Q: What does DFT (PBE) give for H3CO–Si(O)(O)–Si–SH dimers at −1% strain?
A: The E_strain + E_steric is 0.70 eV per dimer and the ionisation potential is 4.14 eV.

Task: estimate the DFT (PBE) result for HO–Si(NH)–NH–Si–SH dimers at +1.5% strain.
Answer: E_strain + E_steric 0.64 eV per dimer

Task: estimate the DFT (PBE) result for the H–Si–Si–F surface dimer.
Answer: E_strain + E_steric 0.13 eV per dimer and ionisation potential 5.50 eV

Q: What does DFT (PBE) give for H–Si(O)–NH–Si–CH3 dimers (ε = +1%)?
A: The E_strain + E_steric is 0.93 eV per dimer and the ionisation potential is 3.83 eV.

Q: What does DFT (PBE) give for a surface with F–Si(O)(O)–O–Si–NH2 dimers at an applied strain of +0.5%?
A: The E_strain + E_steric is 0.12 eV per dimer.

Q: What does DFT (PBE) give for a surface of HO–Si–NH–Si(O)(O)–OH dimers subjected to a strain of +2%?
A: The E_strain + E_steric is -0.26 eV per dimer and the ionisation potential is 4.25 eV.

Q: What does DFT (PBE) give for the Si–NH–Si(O) dimer capped with H2N– on the left and –H on the right?
A: The E_strain + E_steric is 0.70 eV per dimer.

Q: What does DFT (PBE) give for the H2N–Si–NH–Si(O)–CH3 surface dimer?
A: The E_strain + E_steric is 0.83 eV per dimer and the ionisation potential is 3.76 eV.

Task: estimate the DFT (PBE) result for the F-Si(CH2)-NH-Si-Br surface dimer at ε = +1.5%.
Answer: E_strain + E_steric 1.13 eV per dimer and ionisation potential 5.31 eV

Task: estimate the DFT (PBE) result for the strained H2N-Si(O)-O-Si(NH)-OH dimer (ε = +0.5%).
Answer: E_strain + E_steric 1.06 eV per dimer and ionisation potential 3.97 eV

Task: estimate the DFT (PBE) result for NC–Si(NH)–O–Si(NH)–H dimers at −1% strain.
Answer: E_strain + E_steric 2.25 eV per dimer and ionisation potential 6.32 eV

Task: estimate the DFT (PBE) result for a surface with Br-Si-O-Si(NH)-NH2 dimer units.
Answer: E_strain + E_steric 0.78 eV per dimer

Q: What does DFT (PBE) give for the H–Si–S–Si–Cl dimer structure?
A: The E_strain + E_steric is 0.36 eV per dimer and the ionisation potential is 5.60 eV.

Q: What does DFT (PBE) give for a −1% strained surface of Cl–Si–Si(O)–Cl dimers?
A: The E_strain + E_steric is 1.12 eV per dimer and the ionisation potential is 5.63 eV.

Q: What does DFT (PBE) give for the +0.5%-strained HO–Si(NH)–S–Si–SH dimer surface?
A: The E_strain + E_steric is 1.35 eV per dimer and the ionisation potential is 4.89 eV.

Q: What does DFT (PBE) give for the +2%-strained HS–Si(O)–Si–F dimer configuration?
A: The E_strain + E_steric is 0.89 eV per dimer and the ionisation potential is 5.23 eV.